Computed values

| Crystal | Space group | Case | Method | Remark | Result |
|---|---|---|---|---|---|
| triclinic Cs2Li2SiO4 | P-1 | - | PBE0 | - | calculated band gap 6.28 eV |
| trigonal K2SrPbGe2O7 | P3 | - | PBEsol | doubtful: the cell and its end members may not have kept one structure | energy of mixing from K2Pb2Ge2O7 and K2Sr2Ge2O7 in the P-3 structure 0.492 meV/atom |
| orthorhombic FeAl6 | Cmcm | substitutional manganese impurity at the iron site (Mn_Fe), 1 out of 4 | LDA | - | density of states within about 0.4 eV of the Fermi level 0.323 states/eV per atom |
| monoclinic ordered Ta3.5Nb0.5N3 | C2/m | - | vdW-DF-cx | doubtful: it includes the strain energy of another functional's geometry | formation energy -1.29 eV per atom |
| Sr3Sn2O7 | Cmcm | - | HSE06 | doubtful: it includes the strain energy of another functional's geometry | formation energy -2.37 eV per atom |
| Au2Al | I41/amd | (001) surface, 22.8 Å film | v2-sregTM | - | density of states within about 0.2 eV of the Fermi level 0.307 states/eV per atom |
| tetragonal Cs2RuO2Cl4(101) surface | I4/mmm | film 11.6 angstroms in thickness | r2SCAN+rVV10 | - | electron affinity 4.70 eV |
| tetragonal Sr4Mg3Al | P4/mmm | neutral aluminum self-interstitial (Al_i), supercell of 32 atoms | r2SCAN | - | largest shift of a host atom 0.968 Å |
| tetragonal ordered Cd0.5Zn0.5O | I-42d | substitutional gallium impurity at the zinc site (Ga_Zn), 1 out of 8 | r2SCAN | - | substitution energy -1.12 eV |
| monoclinic In2Ga3AlSb6 | Pm | neutral aluminum antisite on the gallium site (Al_Ga) (site 3 of 3), pure-element reservoirs, 24-atom supercell | PBEsol | - | formation energy -0.01 eV |
| Np4SO3 | Pm-3m | - | PBEsol | - | largest spin moment on one atom 3.157 μB |
| tetragonal Ca2Ir4ZnGe3 | P-4m2 | neutral germanium antisite on the iridium site (Ge_Ir) (site 2 of 3), pure-element reservoirs, 30-atom supercell | HSE06 | doubtful: it includes the strain energy of another functional's geometry | formation energy 2.52 eV |
| tetragonal Sc2CuSe4 | I41/amd | - | LDA | - | density of states within about 0.4 eV of the Fermi level 0.469 states/eV per atom |
| rhombohedral ordered Hg0.5Zn0.5S(11-20) surface | R3m | film 7.9 angstroms in thickness | LDA | - | calculated band gap 1.58 eV |
| trigonal MgCd2HgTe4 | P3m1 | - | PBEsol | - | elastic constant C13 26.80 GPa; elastic constant C33 66.37 GPa; elastic constant C44 10.66 GPa; Poisson's ratio (Hill average) 0.354; longitudinal speed of sound in a polycrystal 3.123 km/s; transverse speed of sound in a polycrystal 1.485 km/s |
| tetragonal CaRh2GaGe(100) surface | P4/nmm | film 8.3 angstroms in thickness | r2SCAN-L | - | work function 3.89 eV |